First-principles data

AlHBr₂ on the γ-TiAl(110) surface terminated by Al; r2SCAN+rVV10//rev-vdW-DF2 (remark: the same calculation in rev-vdW-DF2 missed its lab check; the slab's lower magnetic state isn't used); chemisorption or physisorption energy (negative if bound): -2.32 eV; formation energy (reference species: Al(s), HBr(g), H₂(g)): -3.99 eV
MoCl₅ adsorbed on Mo(110) already carrying 10.7 O adatoms per square nanometre, 1.12 nm² cell; r2SCAN+rVV10//rev-vdW-DF2 (remark: the same calculation in rev-vdW-DF2 missed its lab check on clean surfaces; the layer rearranges into a higher form than its reference, and a lower one may exist; it may split as it lands; the layer has a lower arrangement that the search missed); chemisorption or physisorption energy (negative if bound): -3.18 eV
N(CH₃)₃_ads on ruthenium (0001); RPBE//rev-vdW-DF2 (remark: the same calculation in rev-vdW-DF2 missed its lab check); chemisorption or physisorption energy (negative if bound): -0.08 eV; formation energy referenced to gas-phase CH₄, NH₃ and H₂: 3.09 eV
CH₃NCH₂ adsorbed on the Si-terminated C54-TiSi₂(111) surface precovered with 8.8 Si atoms/nm², 1.36 nm² cell; r2SCAN+rVV10//rev-vdW-DF2 (remark: the same calculation in rev-vdW-DF2 missed its lab check on clean surfaces); chemisorption or physisorption energy (negative if bound): -1.70 eV; ΔE_ads relative to the clean surface (positive = weaker adsorption): 0.21 eV
Zr(NMe2)4 adsorbed on Si(100)-(2×1), with one F on each dimer atom, coverage 0.85 per nm², intact; rev-vdW-DF2//r2SCAN+rVV10 (remark: not checked against measurements; at best metastable, as a reacted form is lower in r2SCAN+rVV10); E_slab+ads − E_slab − E_ads,free: -1.30 eV
atomic F adsorbed on hydroxylated anatase TiO2(001), with 4.7 terminal OH per nm², coverage 0.78 per nm²; RPBE-D3//r2SCAN+rVV10 (remark: not checked against measurements; the real surface's reconstruction is left out); E_slab+ads − E_slab − E_ads,free: -1.74 eV; adsorption energy with respect to 1/2 F₂(g): -0.76 eV
H₂O₂ adsorbed on a β-Si₃N₄(0001) surface terminated with 6.0 OH nm⁻² and 6.0 NH nm⁻², coverage 0.67 per nm², intact; rev-vdW-DF2//r2SCAN+rVV10 (remark: not checked against measurements; the surface is metastable, as it has a lower form); E_slab+ads − E_slab − E_ads,free: -0.62 eV
atomic O adsorbed on hydroxylated monoclinic HfO2(-111), with 2.3 terminal OH and 2.3 bridging OH per nm², coverage 0.76 per nm²; ωB97M-V//r2SCAN+rVV10 (remark: not checked against measurements); E_slab+ads − E_slab − E_ads,free: -2.41 eV; adsorption energy with respect to 1/2 O₂(g): 0.27 eV